Within r2SCAN, V5O11 [C2] is found to have a largest local moment of 0.67 Bohr magnetons, a saturation magnetisation μ_0M_s of 0.06 T, a modulus of the electron spin polarization P(E_F) of 52 % and a ferromagnetic stabilization energy relative to the lowest competing magnetic order of -11 meV per magnetic atom.
Gd2Cr2C3 [C2/m] was studied in r2SCAN, where its largest local moment equals 6.97 Bohr magnetons, its saturation magnetisation μ_0M_s equals 1.52 T, its modulus of the electron spin polarization P(E_F) equals 14 % and its ferromagnetic stabilization energy relative to the lowest competing magnetic order equals -7 meV per magnetic atom.
NiIn2S4 [Imma] was studied in PBE, where its largest local moment equals 1.14 Bohr magnetons, its saturation magnetisation μ_0M_s equals 0.00 T and its ferromagnetic stabilization energy relative to the lowest competing magnetic order equals -99 meV per magnetic atom.
K3RuO4 [P-1] was studied in r2SCAN, where its largest local moment equals 1.34 Bohr magnetons, its saturation magnetisation μ_0M_s equals 0.00 T and its ferromagnetic stabilization energy relative to the lowest competing magnetic order equals -51.9 meV per magnetic atom.
Within r2SCAN+U, NiPuCl6 [R-3] is found to have a largest local moment of 3.86 Bohr magnetons and a saturation magnetisation μ_0M_s of 0.12 T.
Within r2SCAN+U+rVV10, CoReO4 [Cmmm] is found to have a largest local moment of 2.52 Bohr magnetons, a saturation magnetisation μ_0M_s of 0.00 T and a ferromagnetic stabilization energy relative to the lowest competing magnetic order of -25 meV per magnetic atom.
Bi2U2Ta2O13 [P1] was studied in r2SCAN (remark: the magnetic order is undecided), where its largest local moment equals 0.85 Bohr magnetons, its saturation magnetisation μ_0M_s equals 0.10 T and its ferromagnetic stabilization energy relative to the lowest competing magnetic order equals 0.0 meV per magnetic atom.
La2MgTcO6 [P21/c] was studied in r2SCAN, where its largest local moment equals 1.58 Bohr magnetons and its ferromagnetic stabilization energy relative to the lowest competing magnetic order equals -141 meV per magnetic atom.